Calculated properties

## orthorhombic H5NF2 in Imm2
AFQMC results
cohesive energy: 3.438 eV/atom

## rhombohedral B3Al2As4Sb in R3m
DFT-HSE06 results
remark: doubtful
electron effective mass: 0.23 mₑ